When interstitial Cu in MgO (space group Fm-3m) (charge +2, 1 unpaired electron) is calculated with r²SCAN, the Cu–O interatomic distance (2 closest O neighbours) is 1.80 angstrom, the longitudinal force constant ΦL(Cu–O) for the 2 O atoms nearest to Cu is 18.2 eV/Å², the Cu–O distance (3rd to 4th nearest O atoms) is 2.03 angstrom, the k_stretch(Cu–O) for the 3rd–4th nearest O is 3.6 eV/Å², the Cu–Mg interatomic distance (2 closest Mg neighbours) is 2.17 angstrom and the longitudinal force constant ΦL(Cu–Mg) for the 2 Mg atoms nearest to Cu is 9.8 eV/Å².